{"formula": "KCu4Au4", "sg": "Cmmm, no. 65", "xc": "r2SCAN+rVV10", "ρ_calc [g cm⁻³]": 11.04, "signed distance to the hull of all other phases (positive above) [meV per atom]": 107, "cohesive energy (E_coh) [eV/atom]": 3.66, "DOS at the Fermi level [per eV per atom]": 0.30}
{"formula": "Th4ZrAgIn2", "sg": "I4/mcm, no. 140", "case": "neutral V_In", "xc": "r2SCAN", "change in total supercell magnetisation on introducing a vacancy [Bohr magnetons]": 0.00}
{"formula": "La24OTe45I", "sg": "Cm, no. 8", "xc": "r2SCAN", "ρ_calc [g cm⁻³]": 6.56, "signed distance to the hull of all other phases (positive above) [meV per atom]": 50, "cohesive energy (E_coh) [eV/atom]": 4.48, "DOS at the Fermi level [per eV per atom]": 0.14}
{"formula": "Hf2N2Te", "sg": "C2/c, no. 15", "xc": "the study of doping limits (r2SCAN, against HSE06's band edges)", "p-type Fermi-level pinning energy above the valence-band maximum [eV]": -0.44, "n-type pinning energy below the CBM [eV]": -0.06}